magnesium gallium selenide (space group I-4, no. 82) by DD-r2SCANH with spin-orbit coupling => E<sub>g</sub>^dir − E<sub>g</sub> (DD-r2SCANH) 0.00 eV
ThSiO4 (space group I41/amd) by DD-r2SCANH with spin-orbit coupling => E<sub>g</sub>^dir − E<sub>g</sub> (DD-r2SCANH) 0.12 eV
Th(HPO<sub>3</sub>)<sub>2</sub> (space group P-3m1, no. 164) by DD-r2SCANH with spin-orbit coupling => E<sub>g</sub>^dir − E<sub>g</sub> (DD-r2SCANH) 0.00 eV
TaO(AsO<sub>4</sub>) (space group P4/n, no. 85) by DD-r2SCANH with spin-orbit coupling => E<sub>g</sub>^dir − E<sub>g</sub> (DD-r2SCANH) 0.29 eV
LiTlO<sub>2</sub> (space group R-3m, no. 166) by DD-r2SCANH with spin-orbit coupling => E<sub>g</sub>^dir − E<sub>g</sub> (DD-r2SCANH) 0.28 eV
gahnite (zinc aluminate) by DD-r2SCANH with spin-orbit coupling => E<sub>g</sub>^dir − E<sub>g</sub> (DD-r2SCANH) 0.00 eV
NaLuO<sub>2</sub> (space group C2/c, no. 15) by DD-r2SCANH with spin-orbit coupling => E<sub>g</sub>^dir − E<sub>g</sub> (DD-r2SCANH) 0.00 eV
Sc<sub>4</sub>O<sub>4</sub>SeS (space group P2/m, no. 10) by DD-r2SCANH with spin-orbit coupling => E<sub>g</sub>^dir − E<sub>g</sub> (DD-r2SCANH) 0.80 eV